DFT results

1. Y2Pd5Si2 (P4/mmm), point defect As_Si, sublattice concentration 1/8: r2SCAN+SOC (remark: doubtful: it includes the strain energy of another functional's geometry) energy of substitution 0.1 eV
2. Sr8Pd5Au (I-4), Ba substituting for Sr (next to 1 Au and 2 Pd), 1 in 16: GGA-PBEsol energy of substitution 0.0 eV
3. Ag2Cu3Al8 (Cmmm), In substituting for Ag, 1 in 4: GGA-PBEsol energy of substitution 1.3 eV
4. Ti3Mn8Al (P3m1), point defect Zr_Ti (next to 3 Al, 12 Mn and 1 Ti), sublattice concentration 1/9: GGA-PBEsol energy of substitution 0.4 eV